Simulation summary

compound	case	method	remark	lg(r_net / s⁻¹) per site, competing pathways excluded, T = 150 °C	lg(r_net / s⁻¹) per site, competing pathways excluded, T = 250 °C	lg(r_net / s⁻¹) per site, competing pathways excluded, T = 350 °C	lg(r_net / s⁻¹) per site, competing pathways excluded, T = 450 °C
hydroxylated hexagonal La2O3(0001), with 10.0 OH per nm²	reaction O-H* + SiMe3(NMe2) → O-SiMe3* + HNMe2 (SiMe3(NMe2) = (dimethylamino)trimethylsilane), 1.20 nm² cell, gas at 10 Pa	transition-state theory on optB88-vdW//r2SCAN+rVV10	r2SCAN+rVV10 missed its lab check on sticking probabilities; the slab has a lower form; the surface has many forms, and lower ones may exist	-6.1	-5.6	-5.2	-4.9